| crystal | space group | system | theory | remark | enthalpy of formation [eV/atom] | measured |
|---|---|---|---|---|---|---|
| rhombohedral Lu₆TeO₁₂ | R-3, no. 148 | - | r²SCAN+D3(BJ) | - | -3.46 | - |
| cubic RhZrAs | F-43m, no. 216 | - | PET-OMat-S (machine-learned potential) | - | -1.01 | - |
| triclinic Si₂Sb₂TeS₅ | P1, no. 1 | - | rev-vdW-DF2 | - | -0.43 | - |
| In2GaPSb2 | P3m1 | - | MACE-MPA-0 (machine-learned potential) | - | -0.14 | - |
| rhombohedral InKF₃ | R-3, no. 148 | - | GGA-PBEsol | - | -2.46 | - |
| monoclinic Al₄GaB₃P₈ | Cm, no. 8 | - | r²SCAN | - | -0.37 | - |
| tetragonal Sn₂AgLa₂ | P4/mbm, no. 127 | - | PET-OMat-S (machine-learned potential) | - | -0.63 | - |
| rhombohedral GaP (gallium phosphide) | R-3m, no. 166 | - | WC | doubtful: it includes the strain energy of another functional's geometry | -0.28 | GaP (F-43m): formation enthalpy -0.52 eV/atom (298 K) |
| rhombohedral ZnCuPt₂Sc₄ | R-3m, no. 166 | - | GGA-PBEsol | - | -0.81 | - |
| monoclinic Sn₄Ga₃AlTe₄ | Pm, no. 6 | - | HSE06+D3(BJ) | - | -0.19 | - |
| rhombohedral AlAuS₂ | R-3m, no. 166 | - | SCAN | doubtful: it includes the strain energy of another functional's geometry | -0.89 | - |
| SnPt2Se6 | P-31m | sheet, 1 layer | optB88-vdW | - | -0.28 | - |
| Ca4CoNi3O4 | Fmmm | - | HSE | doubtful: it includes the strain energy of another functional's geometry | -1.53 | - |
| monoclinic Ba₂GeBi₂ | C2/m, no. 12 | - | GGA-PBEsol | - | -0.70 | - |
| tetragonal Ga₂Rh₃V | P4/mmm, no. 123 | - | vdW-DF3-opt2 | doubtful: it includes the strain energy of another functional's geometry | -0.55 | - |
| orthorhombic AgCoRuNb | Pmmm, no. 47 | - | GGA-PBEsol | - | 0.10 | - |
| C2Sn5Pb | Pmm2 | - | PET-OMat-S (machine-learned potential) | - | 0.65 | - |
| monoclinic Ni₂PtRh₄Co | Cm, no. 8 | - | HSE | doubtful: it includes the strain energy of another functional's geometry | -0.17 | - |
| Mn8FeCoPt6 | Fmmm | - | PET-OMat-S (machine-learned potential) | not the ground state | -0.25 | - |
| orthorhombic VMoW₂O₈ | Cmmm, no. 65 | - | GGA-PBEsol | doubtful | -2.11 | - |
| monoclinic In₆NSb₂PAs₂ | Cm, no. 8 | - | r²SCAN | - | -0.15 | - |
| rhombohedral Co₂VSi₃ | R3m, no. 160 | - | PET-OMat-S (machine-learned potential) | - | -0.46 | - |
| tetragonal Pt₂TiMgSr | I-4m2, no. 119 | - | SevenNet-l3i5 (machine-learned potential) | - | -0.78 | - |
| monoclinic SnZrSSe₃ | Pm, no. 6 | sheet, 1 layer | MS0 | doubtful: it includes the strain energy of another functional's geometry | -0.89 | - |